Calculated properties

r2SCAN+rVV10 run on freestanding Hf0.5Zr0.5O2 membrane with (101) faces and 8 cation layers, derived from the centrosymmetric Pbcn polymorph, 2 H2O adsorbed on each side of the slab per 41 Å² cell, Hf and Zr on alternating planes, indexed to a 4.9 × 5.7 × 5.2 Å bulk cell (remark: not checked against measurements; it may have no barrier to the lower form; only metastable) finished: longitudinal surface stress along the 5.69 Å edge of the surface cell (negative if compressive) = 3.05 N/m, surface stress component perpendicular to the 5.69 Å axis (positive in tension) = 1.00 N/m, magnitude of the surface shear stress along the 5.69 Å cell edge = 1.12 N/m